MACE-MPA-0 (machine-learned potential) run on Ba9BiAs2O3 in P-3m1, No. 164 (remark: doubtful: the cell and its end members may not have kept one structure) finished: E_mix (ref. Ba3BiO and Ba3AsO, both Pm-3m) = 0.369 meV per atom